Formula  Space group  System  Functional  Average transverse strain [%]
trigonal InAl$_{5}$P$_{2}$As$_{4}$  P3m1  uniaxial strain ε = -1% along [1$\bar{1}$00]  DFT-HSE06  0.240
hexagonal CdPbSe$_{2}$  P6$_{3}$mc  uniaxial strain ε = -1.5% along [11$\bar{2}$0]  DFT-r2SCAN  0.505
tetragonal SnFe$_{7}$  I4/mmm  uniaxial strain ε = -2% along [001]  DFT-PBEsol  0.820
NaCdF3  R3c  +2% uniaxial strain along [11-20]  DFT-HSE06  -0.698
tetragonal Pd$_{2}$Rh$_{2}$SbAs  P4mm  uniaxial strain ε = -2% along [110]  DFT-r2SCAN  0.583
hexagonal CrN  P6$_{3}$/mmc  uniaxial strain ε = -1% along [1$\bar{1}$00]  DFT-r2SCAN  0.209
trigonal Al$_{2}$PdPt$_{3}$Y$_{2}$  P3m1  uniaxial strain ε = -0.5% along [0001]  DFT-r2SCAN  0.144
hafnon (HfSiO$_{4}$)  -  uniaxial strain ε = +0.75% along [110]  DFT-r2SCAN  -0.269
YPd6Sb  P4/mmm  -1.2% uniaxial strain along [001]  DFT-r2SCAN  0.467
rhombohedral HfMg$_{2}$GeO$_{6}$  R3  uniaxial strain ε = +3.6% along [0001]  DFT-HSE06  -0.588
trigonal Co$_{3}$Fe$_{2}$  P3m1  uniaxial strain ε = -1% along [0001]  DFT-PBEsol  0.238
tetragonal Ag$_{4}$Mg$_{2}$Sr  I4/mmm  uniaxial strain ε = +3% along [110]  DFT-r2SCAN  -0.854
tetragonal SnCd$_{4}$Se$_{5}$  I4/mmm  uniaxial strain ε = +1.5% along [110]  DFT-r2SCAN  -0.384
tetragonal AuV$_{8}$  I4/mmm  uniaxial strain ε = +2% along [001]  DFT-r2SCAN  -0.656
hexagonal GaAlFeTa$_{6}$  P$\bar{6}$  uniaxial strain ε = -0.5% along [0001]  DFT-r2SCAN  0.207
tetragonal TiCa$_{2}$O$_{4}$  P4$_{1}$22  uniaxial strain ε = +0.5% along [001]  DFT-HSE06  -0.184